crystal  system  theory  remark  adsorption energy before reaction (negative if bound) [eV]  ΔE_rxn (separated reactants → separated products) [eV]  ΔE_rxn (separated reactants → adsorbed products, before desorption) [eV]  product desorption energy [eV]
ScF3 (100) facet at its site of sixfold coordination  ligand transfer F* + AlCl(CH3)2 → Cl* + AlF(CH3)2, which hands Cl to a top Sc atom (originally bonded to 6 F), 1.62 nm² surface cell  RPBE//r2SCAN+rVV10  not checked against measurements  -0.89  0.11  -1.25  1.37